When ThSbTe [P4/nmm] is calculated with linear response in PBEsol, the EPC constant λ is 0.28.
When HfTi2N3 [P-3m1] is calculated with linear response in PBEsol, the EPC constant λ is 0.65.
We ran linear response in PBEsol on LiCaCeIr3 [R3m] and found that its EPC constant λ is 0.63.
When SrCaHg4 [P6/mmm] is calculated with linear response in PBEsol, the EPC constant λ is 0.51.
We ran linear response in r2SCAN on ThRh2Ge2 [P4/nmm] and found that its EPC constant λ is 0.71.
We ran linear response in r2SCAN on NaPtH3 [Pm-3m] and found that its EPC constant λ is 0.30.
When LiYPt2As2 [P63/mmc] is calculated with linear response in PBEsol, the EPC constant λ is 0.66.
We ran linear response in PBEsol on HfTiSi [I4/mmm] and found that its EPC constant λ is 0.50.